ReMoO6 (P4mm), +1% uniaxial strain along [100]; r²SCAN; density of states N(E) averaged over approximately E<sub>F</sub> ± 0.2 eV: 0.167 states/eV per atom
YPb<sub>2</sub>TaO<sub>6</sub> (Pmm2); HSEsol; calculated E<sub>g</sub> (direct): 3.511 eV